* tetragonal MgBeGe2As4 [I-4]: PET-OMAD-S (machine-learned potential) ΔHf -0.16 eV per atom
* rhombohedral RaSnCl6 [R-3]: DFT (PBEsol) ΔHf -1.60 eV per atom
* In6Sb3Te2Se [C2/m]: r2SCAN+SOC ΔHf -0.28 eV per atom
* tetragonal ordered Na0.5Li1.5Se [P-4m2]: MACE-MPA-0 (machine-learned potential) ΔHf -1.18 eV per atom
* tetragonal Cu2MnSiSe4 [I-42m]: DFT-LDA ΔHf -0.29 eV per atom
* rhombohedral Pb3CdSSe3 [R3m]: r2SCAN meta-GGA ΔHf -0.67 eV per atom
* hexagonal Ta4ZnAlN2 [P-6m2]: HSE06 hybrid DFT ΔHf -0.65 eV per atom
* tetragonal Be2Cd3Te5 [I-4m2]: PET-OMat-S (machine-learned potential) ΔHf -0.37 eV per atom